Computed values

Compound & Symmetry & System & Functional & Remark & Result \\
\hline
PdAu4Ag3 & I4/mmm & +1.2% biaxial strain in the (001) plane & optB88-vdW & - & density of states within about 0.2 eV of the Fermi energy 0.303 states/eV per atom \\
FeCo$_{4}$Pt & F$\bar{4}$3m & - & HSE06 & - & formation energy -0.22 eV/atom \\
Fe3Ir4 & I4/mmm & - & r2SCAN & doubtful: it includes the strain energy of another functional's geometry & formation energy -0.01 eV/atom \\
MoSn$_{2}$S$_{2}$Se$_{4}$ & P3m1 & - & rev-vdW-DF2 & - & cell volume per atom 23.1 Å^3/atom \\